{"compound": "AlB2-type magnesium diboride", "space_group": "P6/mmm, No. 191", "system": "isolated Be solute atom", "method": "DFT (r2SCAN)", "heat of solution of Be on Mg's site [eV]": 0.97, "heat of solution of Be on Mg's site at saturation [eV]": 0.97, "change of volume by one atom of Be on Mg's site [Å³]": -1.9, "binding energy of Be on Mg's site with a vacancy [eV]": 0.08}